{"compound": "MgNi2F6", "space_group": "No. 162", "method": "r2SCAN+U", "mean spins with what they induce (Ni) [μB]": 2}
{"compound": "Hf2Co2Ni", "space_group": "No. 71", "method": "DFT-r2SCAN", "mean spins with what they induce (Co) [μB]": 0.43}
{"compound": "ScZr2Ga2", "space_group": "No. 127", "method": "DFT-r2SCAN", "mean spins with what they induce (Sc) [μB]": 0.48, "mean spins with what they induce (Zr) [μB]": 0.28}
{"compound": "BaVMoO6", "space_group": "No. 5", "method": "r2SCAN+U", "mean spins with what they induce (V) [μB]": 1}
{"compound": "NbCrGe", "space_group": "No. 189", "method": "DFT-r2SCAN", "mean spins with what they induce (Cr) [μB]": 2.36}
{"compound": "CuInGaO4", "space_group": "No. 160", "method": "r2SCAN+U", "mean spins with what they induce (Cu) [μB]": 1}
{"compound": "Cs3NaOs2O8", "space_group": "No. 164", "method": "DFT-r2SCAN", "mean spins with what they induce (Os) [μB]": 2}
{"compound": "MnFe2(PO4)2·2H2O", "space_group": "No. 2", "method": "r2SCAN+U", "mean spins with what they induce (Mn) [μB]": 5, "mean spins with what they induce (Fe) [μB]": 4}
{"compound": "Ba4CuRe2O12", "space_group": "C2/m", "method": "r2SCAN+U", "mean spins with what they induce (Cu) [μB]": 1}
{"compound": "PbCuTe2O7", "space_group": "Pbcm", "method": "r2SCAN+U", "mean spins with what they induce (Cu) [μB]": 1}
{"compound": "ZnMnTeSe", "space_group": "No. 160", "method": "DFT-r2SCAN", "mean spins with what they induce (Mn) [μB]": 4.9}
{"compound": "Cd2MnBr6", "space_group": "No. 162", "method": "r2SCAN+U+rVV10", "mean spins with what they induce (Mn) [μB]": 5}